First-principles data

HSEsol run on Cs2MgBr4 (P21/m) finished: atomic volume = 39.9 Å³/atom
r2SCAN+rVV10 run on CdCN2 (R3) finished: mass density = 4.70 g/cc, signed distance to the hull of all other phases (positive above) = 168 meV per atom, E_coh per atom = 4.54 eV atom⁻¹